First-principles data

Formula	System	Theory	Remark	out-of-plane IR intensity per cell [km/mol]
OH-terminated amorphous SiO2 (4.1 OH nm⁻²)	band of the O-H stretch of weakly hydrogen-bonded OH bonded to Si (2 modes per cell) at the reacting site before the step O-H* + O-MoOCl3* → (O)2MoOCl2* + HCl (earlier: MoOCl4 binds at O-H and loses Cl as HCl), 1.5 nm² supercell	PBEsol	not checked against measurements; one small patch, and a learned potential made the glass	120